DFT results

When ZnRh3La2 (R-3m) is calculated with vdW-DF3-opt1, the average DOS within approximately ±0.2 eV of the Fermi level is 0.507 states/eV per atom. When CoFe3Mn (I4mm) is calculated with hybrid DFT (HSE06), the average DOS within approximately ±0.2 eV of the Fermi level is 0.485 states/eV per atom, the spin polarization near the Fermi level is -56.00 % and the maximum spin magnetic moment on a single atom is 3.407 μ_B. When cubic perovskite VCaO3 (on the lattice of SrVO3) is calculated with hybrid DFT (HSE06), the average DOS within approximately ±0.2 eV of the Fermi level is 0.206 states/eV per atom, the spin polarization near the Fermi level is 100 % and the maximum spin magnetic moment on a single atom is 0.915 μ_B. We ran SCAN on ordered SnSe0.5Te0.5 (Pmn21) (on the lattice of Ge2SeTe) and found that its average DOS within approximately ±0.2 eV of the Fermi level is 0.065 states/eV per atom. When Zr2Ru3IrSi2Ge (Amm2) is calculated with WC, the average DOS within approximately ±0.2 eV of the Fermi level is 0.532 states/eV per atom. We ran DFT (LDA) on Sn2NiAg5 (R3m) and found that its average DOS within approximately ±0.2 eV of the Fermi level is 0.366 states/eV per atom. When Ti5Te4 (I4/m) is calculated with DFT (PBEsol), the average DOS within approximately ±0.2 eV of the Fermi level is 0.736 states/eV per atom. When In7Te (Fm-3m) (+0.8% uniaxial strain along [111]) is calculated with r2SCAN+SOC (remark: doubtful: the k-mesh, or the interpolation on it, may be too coarse), the average DOS within approximately ±0.2 eV of the Fermi level is 0.356 states/eV per atom. When Al3Ir2 (P63/mmc) (at 6 GPa) is calculated with hybrid DFT (HSE06), the average DOS within approximately ±0.2 eV of the Fermi level is 0.221 states/eV per atom. We ran WC on L12 CuAu3 (remark: doubtful) and found that its average DOS within approximately ±0.2 eV of the Fermi level is 0.327 states/eV per atom. We ran r2SCAN+SOC on a sheet of SnNbSe4 (+1% biaxial strain in its plane) and found that its average DOS within approximately ±0.2 eV of the Fermi level is 0.466 states/eV per atom. We ran TM on PbY3C (Pm-3m) (+1.6% biaxial strain in the (110) plane, other dimensions held) and found that its average DOS within approximately ±0.2 eV of the Fermi level is 0.490 states/eV per atom, its ΔE vs. the undeformed cell is 7.299 meV atom⁻¹ and its mean biaxial stress (tension positive) is 3.107 GPa.